{"formula": "Zn2Cl3Br", "sg": "P-6m2", "xc": "PBEsol+D3(BJ)", "remark": "doubtful", "directional harmonic mean hole mass ⟨1/m_h*⟩⁻¹ [m_e]": 2.202}
{"formula": "orthorhombic ordered Cd₀.₂₅Mg₀.₅Zn₀.₂₅O", "sg": "Amm2, no. 38", "case": "+2.4% biaxial strain parallel to (001)", "xc": "DFT-PBEsol", "a-axis length [Å]": 3.411, "lattice parameter b [Å]": 8.077, "lattice parameter c [Å]": 8.010, "density ρ [g/cm³]": 4.371, "average nearest-neighbor distance [Å]": 2.001, "shortest Zn nearest-neighbour distance [Å]": 1.998}
{"formula": "MgZn2O3", "sg": "P21/m", "xc": "SevenNet-0+D3(BJ) (machine-learned potential)", "enthalpy of formation [eV/atom]": -1.89}
{"formula": "rhombohedral ScInAl₂O₆", "sg": "R3, no. 146", "xc": "MACE-MPA-0 (machine-learned potential)", "VRH shear modulus G [GPa]": 90.41, "Hill-averaged Young's modulus [GPa]": 234.0, "single-crystal elastic constant C11 [GPa]": 328.5, "single-crystal elastic constant C12 [GPa]": 141.3, "single-crystal elastic constant C13 [GPa]": 110.3, "single-crystal elastic constant C33 [GPa]": 325.9}